DFT results

Crystal; Space group; Theory; Remark; Result
Ag2HgSiSe3S; Cm, #8; r2SCAN and r2SCAN+rVV10; signs depend on the cell's orientation; "Pockels coefficient (r33) 1.30 pm/V; Pockels coefficient (r62) -0.94 pm/V; Pockels coefficient (r42) -0.75 pm/V; Pockels coefficient (r21) -0.11 pm/V"
BaCu2SnSeS3; P1, #1; r2SCAN and r2SCAN+rVV10; signs depend on the cell's orientation; "Pockels coefficient (r51) -3.17 pm/V; Pockels coefficient (r13) -2.43 pm/V; Pockels coefficient (r52) -1.32 pm/V; Pockels coefficient (r33) 1.28 pm/V; Pockels coefficient (r63) -1.28 pm/V; Pockels coefficient (r41) -0.85 pm/V"
chalcopyrite BeSiAs2; I-42d, #122; DFT-r2SCAN; signs depend on the cell's orientation; "Pockels coefficient (r63) -0.85 pm/V; Pockels coefficient (r41) -0.79 pm/V"
KHTeOF4; P21, #4; DFT-r2SCAN; signs depend on the cell's orientation; "Pockels coefficient (r32) 1.66 pm/V; Pockels coefficient (r12) 1.03 pm/V; Pockels coefficient (r43) 0.53 pm/V; Pockels coefficient (r61) -0.48 pm/V; Pockels coefficient (r22) 0.47 pm/V; Pockels coefficient (r41) 0.17 pm/V"